1. ScAcSO6 (P312): SevenNet-0+D3(BJ) (machine-learned potential) (remark: without LO-TO splitting) top zone-centre optical mode 712 cm^-1
2. TaNb3 (Fm-3m): HSE06 (remark: without LO-TO splitting) top zone-centre optical mode 206 cm^-1